First-principles data

compound & space group & system & method & remark & result \\
\hline
(11-20)-oriented trigonal Ti6Ta2Mo surface & P-3, no. 147 & 7.8 Å thick & DFT-PBEsol & - & average DOS within approximately ±0.2 eV of the Fermi level 1.361 states/eV per atom \\
V5Ge & Cmmm & (100) surface, 8.2 Å film & DFT-PBEsol & - & workfunction 4.88 eV \\
tetragonal CsAgCl3 & I4/mmm, no. 139 & Cs-site Ba (BaCs), substituted fraction x = 1/6 & DFT-HSE06 & doubtful: a missing or small moment may come from starting with too little spin, or none & energy of substitution -3.03 eV \\
(001)-oriented orthorhombic PbO2 surface & Pnma, no. 62 & 14.1 Å thick & DFT (LDA) & doubtful: the cells may differ in a second way, such as a distortion that only some of them made, so their differences needn't come from the stated change & IP 8.19 eV \\
LaCoGe2 & Cmcm & - & DFT-r2SCAN & - & average DOS within approximately ±0.2 eV of the Fermi level 0.541 states/eV per atom \\
monoclinic La8AsP2NS3 & C2/m, no. 12 & - & PET-OMat-S (machine-learned potential) & - & bulk modulus B 68 GPa \\
TaB & Cmcm & Nb substituting for Ta, 1 in 14 & DFT-r2SCAN & - & energy of substitution 0.04 eV \\
tetragonal V2Ru4GaSi & P42/mmc, no. 131 & - & MACE-MPA-0 (machine-learned potential) & - & bulk modulus B 263 GPa \\
Mg5S4Se & I4/mmm & (100) surface, 7.4 Å film & DFT-PBEsol & - & EA 3.53 eV \\
monoclinic Ga6N3P2As & Pm, no. 6 & Ga-site B (BGa) (site 4 of 6), substituted fraction x = 1/12 & DFT-PBEsol & - & average DOS within approximately ±0.4 eV of the Fermi level 0.048 states/eV per atom \\
orthorhombic LiMgLa2Rh2Si4 & C222, no. 21 & - & DFT-r2SCAN & - & mass density 5.660 g/cc; average nearest-neighbour interatomic distance 2.618 angstrom; lattice parameter along the a axis 5.950 angstrom; b-axis length 10.39 angstrom; unit-cell parameter c 5.955 angstrom; mean bond length at the Mg site for 4-fold coordination 2.565 angstrom \\
rhombohedral FePbO3 & R-3, no. 148 & - & TASK & - & net spin moment 0.80 μ_B/atom \\
monoclinic Ba2AgIn2 & C2/m, no. 12 & In-site Tl (TlIn) (3-fold site), substituted fraction x = 1/12 & DFT-HSE06 & - & average DOS within approximately ±0.4 eV of the Fermi level 0.469 states/eV per atom \\
(11-20)-oriented rhombohedral Hf2AlN surface & R-3m, no. 166 & 4.7 Å thick & DFT-PBEsol & - & surface energy per unit area 2.11 J/m^2 \\
tetragonal Fe5Co3Pt2 & P4/mmm, no. 123 & - & DFT-PBEsol & - & average DOS within approximately ±0.2 eV of the Fermi level 0.787 states/eV per atom; spin polarization near the Fermi level -56.94 %; G_Hill 93.74 GPa; E_VRH 245.8 GPa; elastic modulus C11 328.7 GPa; elastic modulus C12 120.9 GPa \\
(010)-oriented orthorhombic RhSn4 surface & Ccce, no. 68 & 11.5 Å thick & DFT-HSE06 & - & calculated energy band gap 0.00 eV \\
(10-10)-oriented hexagonal CaBi surface & P63/mmc, no. 194 & 4.2 Å thick & DFT-HSE06 & doubtful & EA 2.38 eV \\
La2Ni4Sb2CN & C2/m & - & r2SCAN+rVV10 & - & atomic volume 16.4 Å3/atom \\
tetragonal Ag2BiSbF8 & I4/mmm, no. 139 & - & DFT-PBEsol & - & calculated energy band gap 1.78 eV \\
hexagonal Nb3S4 & P63/m, no. 176 & Nb-site Ag (AgNb), substituted fraction x = 1/12 & r2SCAN+rVV10 & - & average DOS within approximately ±0.4 eV of the Fermi level 0.371 states/eV per atom \\
(100)-oriented tetragonal YScTe surface & P4/nmm, no. 129 & 8.4 Å thick & DFT-PBEsol & - & surface energy per unit area 1.01 J/m^2 \\
rhombohedral NaLi2InF6 & R3, no. 146 & Li-site Mg (MgLi) (site 1 of 2), substituted fraction x = 1/8 & PET-OMat-S (machine-learned potential) & - & energy of substitution -0.49 eV \\
orthorhombic Al8P5Sb3 & Amm2, no. 38 & neutral P self-interstitial (P_{i}), 32-atom simulation cell, with respect to the elemental phases & DFT-r2SCAN & doubtful & ΔEf 2.74 eV \\
cubic AsSe & Fm-3m, no. 225 & - & DFT-r2SCAN & - & average DOS within approximately ±0.4 eV of the Fermi level 0.539 states/eV per atom \\